Calculated properties

Task: estimate the r2SCAN+SOC result for Lu$_3$S$_2$ (R$\bar{3}$m).
Answer: ΔH$_f$ -1.71 eV/atom

Q: What does rVV10 give for YGaTe$_3$ (Cmc2$_1$)?
A: The ΔH$_f$ is -0.81 eV/atom.

Task: estimate the PET-MAD-S 1.6 (machine-learned potential) result for Ba$_2$PdGe (Amm2).
Answer: ΔH$_f$ -0.70 eV/atom

Task: estimate the SevenNet-0 (machine-learned potential) result for CuGeAsTe (R3m).
Answer: ΔH$_f$ -0.06 eV/atom

Q: What does rVV10 give for TiAs$_2$O$_6$Cl$_2$ (P$\bar{3}$)?
A: The ΔH$_f$ is -1.64 eV/atom.

Q: What does DFT-PBEsol give for MgYZn4 (P6/mmm)?
A: The ΔH$_f$ is -0.30 eV/atom.

Task: estimate the DFT-HSE06 result for Ag$_2$LaAs$_2$ (P$\bar{3}$m1).
Answer: ΔH$_f$ -0.66 eV/atom

Q: What does DFT-r2SCAN give for SrCuAs (P6$_3$/mmc)?
A: The ΔH$_f$ is -0.95 eV/atom.